| formula | system | method | interatomic distance in the Ti–N bond to the surface before momentum transfer [angstrom] | mean length of its Ti-F bonds to the surface before the kick [angstrom] | Bader partial charge on the recoil titanium atom before it is kicked [e] | mean Bader charge on the bonded F neighbors before the kick [e] | mean Bader charge on the bonded N neighbors before the kick [e] |
|---|---|---|---|---|---|---|---|
| initially clean TiN(100) in which N is replaced by 3 F, 2.8 per square nanometre | recoil ejection of Ti from the surface, surface-normal outward recoil, Ti with 1 Ti-N / 4 Ti-F bonds to the surface, 0.20 Å below the topmost atom, lateral cell 0.71 nm², 0 K | r2SCAN meta-GGA | 1.95 | 1.97 | 1.92 | -0.74 | -1.82 |